Task: estimate the rev-vdW-DF2 result for solid Zr(C7H7)(C5H5) (C7H7 has SMILES C1=CC=C[CH-]C=C1) (molecular crystal, space group Pnma, 4 formula units per primitive cell) (remark: this method missed its lab check on differences between like compounds; melting and decomposition are ignored; this method overstates metal-organics' vapor pressures, on average over tenfold; a very soft mode may overstate the entropy and pressure; this functional's sublimation energies depend on the pseudopotentials).
Answer: log10 of the vapor pressure in Pa (25 °C) -2.6, log10 of the vapor pressure in Pa (75 °C) 0.0, log10 of the vapor pressure in Pa (125 °C) 1.8, log10 of the vapor pressure in Pa (175 °C) 3.3 and sublimation temperature at a vapor pressure of 1 Torr 407 K

Task: estimate the PBE0-D4//rev-vdW-DF2 result for TiCl$_4$ (solid) (molecular crystal, space group P21/c, 4 formula units per primitive cell) (remark: the same calculation in rev-vdW-DF2 missed its lab check on differences between like compounds; melting and decomposition are ignored).
Answer: log10 of the vapor pressure in Pa (-100 °C) -2.6, log10 of the vapor pressure in Pa (-50 °C) 1.0, log10 of the vapor pressure in Pa (0 °C) 3.2, log10 of the vapor pressure in Pa (25 °C) 4.0 and sublimation temperature at a vapor pressure of 1 Torr 246 K

Task: estimate the r²SCAN+rVV10//rev-vdW-DF2 result for solid Cu2(C10H17N2)2 (C10H17N2 has SMILES CC1(C)CC2CC(C)(C)[N-]C2=N1) (molecular crystal, space group Pbca, 4 formula units per primitive cell) (remark: the same calculation in rev-vdW-DF2 missed its lab check on differences between like compounds; melting and decomposition are ignored).
Answer: log10 of the vapor pressure in Pa (25 °C) -10.7, log10 of the vapor pressure in Pa (200 °C) -0.5, log10 of the vapor pressure in Pa (250 °C) 1.1, log10 of the vapor pressure in Pa (300 °C) 2.5 and sublimation temperature at a vapor pressure of 1 Torr 559 K

Task: estimate the r²SCAN-D4//rev-vdW-DF2 result for solid C3H12BN (SMILES [BH3-][N+](C)(C)C) (molecular crystal, space group R3m, 1 formula unit per primitive cell) (remark: the same calculation in rev-vdW-DF2 missed its lab check on differences between like compounds; melting and decomposition are ignored).
Answer: log10 of the vapor pressure in Pa (0 °C) 1.6, log10 of the vapor pressure in Pa (25 °C) 2.6, log10 of the vapor pressure in Pa (50 °C) 3.5, log10 of the vapor pressure in Pa (100 °C) 4.8 and sublimation temperature at a vapor pressure of 1 Torr 285 K

Q: What does r²SCAN+rVV10//rev-vdW-DF2 give for solid Cu2(C9H19N2O)2 (C9H19N2O has SMILES CCOC(=NC(C)C)[N-]C(C)C) (molecular crystal, space group P21/c, 2 formula units per primitive cell) (remark: the same calculation in rev-vdW-DF2 missed its lab check on differences between like compounds; melting and decomposition are ignored; a very soft mode may overstate the entropy and pressure)?
A: The log10 of the vapor pressure in Pa (25 °C) is -6.9, the log10 of the vapor pressure in Pa (100 °C) is -1.4, the log10 of the vapor pressure in Pa (150 °C) is 1.2, the log10 of the vapor pressure in Pa (200 °C) is 3.2 and the sublimation temperature at a vapor pressure of 1 Torr is 445 K.

Q: What does rev-vdW-DF2 give for solid Zr(C8H13O3)4 (C8H13O3 has SMILES CC([O-])=CC(=O)OC(C)(C)C) (molecular crystal, space group I41/a, 2 formula units per primitive cell) (remark: this method missed its lab check on differences between like compounds; melting and decomposition are ignored; this method overstates metal-organics' vapor pressures, on average over tenfold; a very soft mode may overstate the entropy and pressure; this functional's sublimation energies depend on the pseudopotentials)?
A: The log10 of the vapor pressure in Pa (25 °C) is -12.0, the log10 of the vapor pressure in Pa (200 °C) is 0.5, the log10 of the vapor pressure in Pa (250 °C) is 2.5, the log10 of the vapor pressure in Pa (300 °C) is 4.2 and the sublimation temperature at a vapor pressure of 1 Torr is 512 K.

Q: What does PBE0-D4//rev-vdW-DF2 give for solid Ti2(C4H10Se2)Cl8 (C4H10Se2 has SMILES CC[Se][Se]CC) (molecular crystal, space group P3121, 3 formula units per primitive cell) (remark: the same calculation in rev-vdW-DF2 missed its lab check on differences between like compounds; melting and decomposition are ignored; this method overstates metal-organics' vapor pressures, on average over tenfold)?
A: The log10 of the vapor pressure in Pa (25 °C) is -5.3, the log10 of the vapor pressure in Pa (175 °C) is 1.9, the log10 of the vapor pressure in Pa (225 °C) is 3.4, the log10 of the vapor pressure in Pa (275 °C) is 4.5 and the sublimation temperature at a vapor pressure of 1 Torr is 454 K.

Q: What does r²SCAN-D4//rev-vdW-DF2 give for solid Ru(C5F5)(C5H5) (C5F5 has SMILES Fc1c(F)c(F)[c-](F)c1F) (molecular crystal, space group P21/m, 2 formula units per primitive cell, hypothetical packing copied from the Fe analogue) (remark: the same calculation in rev-vdW-DF2 missed its lab check on differences between like compounds; melting and decomposition are ignored; this method overstates metal-organics' vapor pressures, on average over tenfold)?
A: The log10 of the vapor pressure in Pa (0 °C) is 0.7, the log10 of the vapor pressure in Pa (25 °C) is 1.9, the log10 of the vapor pressure in Pa (50 °C) is 2.8, the log10 of the vapor pressure in Pa (100 °C) is 4.4 and the sublimation temperature at a vapor pressure of 1 Torr is 305 K.